Calculated properties

[DFT (PBEsol)] Co3Cu2 (R-3m, no. 166): density of states within about 0.2 eV of the Fermi level = 0.853 states/eV per atom, spin polarisation near the Fermi level = -61.65 %, largest spin moment on one atom = 1.681 μB
[DFT (r2SCAN)] Cd3Sn2SeTe4 (Imm2, no. 44): density of states within about 0.2 eV of the Fermi level = 0.190 states/eV per atom
[hybrid DFT (HSE06)] wurtzite indium antimonide, at 1 GPa: theoretical band gap = 0.44 eV; vs lab value: InSb (sphalerite, F-43m) at ambient pressure: band gap 0.17 eV (300 K, direct)
[hybrid DFT (HSE06)] HgZnSe2 (Cm), +1.5% uniaxial strain along [11-20]: lattice constant a = 7.334 Å, lattice constant b = 4.190 Å, lattice constant c = 7.303 Å, density = 6.670 g/cm³, mean distance to the nearest neighbour = 2.522 Å, shortest distance from Se to its first shell of neighbours = 2.460 Å
[PET-MAD-S 1.6 (machine-learned potential)] Zr4ZnCdC2 (P-6m2): lowest optical phonon at the zone centre (negative if imaginary) = 38.41 cm⁻¹
[hybrid DFT (HSE06)] Y2SnTe4 (Cm), at 2 GPa: volume = 33.1 Å³/atom
[PET-OMat-S (machine-learned potential)] GaB4P5 (R3m, no. 160): shear modulus (Hill average) = 103.0 GPa, Young's modulus (Hill average) = 243.1 GPa, elastic constant C11 = 256.0 GPa, elastic constant C12 = 39.16 GPa, elastic constant C13 = 60.37 GPa, elastic constant C33 = 315.5 GPa
[PET-MAD-S 1.6 (machine-learned potential)] ordered PbS0.25Se0.5Te0.25 (P4mm, no. 99): volume = 30.7 Å³/atom